NbTe3O9 [Cc] was studied in r²SCAN, where its ΔE_hull equals 99 meV per atom, its energy of cohesion equals 4.42 eV atom⁻¹, its mass per unit volume equals 5.26 g/cc and its spin-orbit-corrected formation energy per atom equals -1.425 eV atom⁻¹.